First-principles data

Calculations on NbS3-I in P-1 (-0.8% biaxial strain in the (001) plane) with r²SCAN+D3(BJ) yield a V/N of 18.8 Å3/atom.

Calculations on Ba4Ni in Pm-3m with r2SCAN yield a V/N of 50.8 Å3/atom.